Simulation summary

According to r2SCAN, B on Si's site in 3C-SiC (space group F-43m) (charge -1) has a distance between B and its 4 nearest C neighbours of 1.77 Å and a B–C bond-stretching force constant (4 nearest C neighbours) of 2.6 eV/Å².

At the PBEsol level, a B substitutional in cubic diamond (C) (in the q = -1 charge state) shows a distance between B and its 4 nearest C neighbours of 1.58 Å and a B–C bond-stretching force constant (4 nearest C neighbours) of 16.2 eV/Å².